We ran r2SCAN+rVV10 on NaPu2Te3 [Immm] and found that its distance between the nearest plutonium and tellurium atoms is 3.17 Å and its distance between the nearest sodium and tellurium atoms is 3.18 Å. When C6H8N2O4S [P21/m] is calculated with r2SCAN+rVV10 shifted to the HSE06 gap, the lowest photon energy with direct absorption coefficient α_dir ≥ 1 μm⁻¹ is 4.66 eV, the calculated E_onset − Eg is 0.05 eV, the lowest photon energy with direct absorption coefficient α_dir ≥ 10 μm⁻¹ is 4.66 eV, the optical absorption coefficient for vertical transitions at a wavelength of 589 nm is 0.00 per μm and the η_max of an ideal 0.5 μm thick solar cell (direct transitions only) is 0.0 %. We ran DFT-r2SCAN on SrRuCuGe2 [I-4m2] and found that its formation energy from the elements is -0.4 eV/atom. We ran DFT-r2SCAN on LaY₂Cu₂Al₇ [R3̄m] and found that its 3d-projected electron count per Cu site in the occupied bands is 9.7, its DOS-weighted average of E − EF over occupied Cu 3d states is -3.60 eV, its 3p-projected electron count per Al site in the occupied bands is 2.3 and its DOS-weighted average of E − EF over occupied Al 3p states is -3.16 eV. When CeIrAlH₂ [P6₃/mmc] is calculated with DFT-r2SCAN, the 3p-projected electron count per Al site in the occupied bands is 1.9, the DOS-weighted average of E − EF over occupied Al 3p states is -2.68 eV, the 1s-projected electron count per H site in the occupied bands is 1.1 and the DOS-weighted average of E − EF over occupied H 1s states is -5.97 eV. We ran DFT-r2SCAN on Ta₄ZnGa [P4/mcc] and found that its mean Ta Bader volume is 17.1 Å³, its mean Zn Bader volume is 15.0 Å³ and its mean Ga Bader volume is 16.3 Å³. We ran r2SCAN+rVV10 on CmCl₅ [P1̄] and found that its formation energy from the elements is -1.7 eV/atom. We ran r2SCAN+rVV10 on C23H16O [P-1] and found that its VB1–VB2 splitting is 0.01 eV. We ran DFT-r2SCAN on CaMgP [I4/mmm] and found that its mean Ca Bader volume is 14.3 Å³, its mean Mg Bader volume is 6.9 Å³ and its mean P Bader volume is 37.7 Å³. When Li₅MoBr₈ [Cmmm] is calculated with r2SCAN+U, the conduction-band effective mass is 26.00 m_e. We ran DFT-r2SCAN on YNiIn₄ [Cmcm] and found that its optical absorption per unit volume of a small spherical particle in water between 400 and 700 nm is 12 μm²/μm³ and its optical absorption per unit volume of a small spherical particle in water between 700 and 1350 nm is 4.1 μm²/μm³. We ran DFT-r2SCAN on MgRh₃ [I4/mmm] and found that its imaginary dielectric function ε2 (interband only) at 0.5 eV is 111, its imaginary dielectric function ε2 (interband only) at 0.75 eV is 77, its imaginary dielectric function ε2 (interband only) at 1 eV is 62, its imaginary dielectric function ε2 (interband only) at 1.25 eV is 50, its imaginary dielectric function ε2 (interband only) at 1.5 eV is 48 and its imaginary dielectric function ε2 (interband only) at 2 eV is 31. When Sr2AuRhO6 [C2/m] is calculated with DFT-r2SCAN, the C46 is 1.7 GPa. We ran DFT-r2SCAN on Ra₂PtH₄ [I4/mmm] and found that its Vzz at the Ra nucleus is 7.41 ×10²¹ V/m² and its electric field gradient asymmetry η at the radium nucleus is 0.00. When Sr8Cr3RuO16 [I422] is calculated with r2SCAN+U, the calculated band-gap energy is 0.6 eV. We ran DFT-r2SCAN on TaRuGe [P-6m2] and found that its bulk modulus is 237 GPa.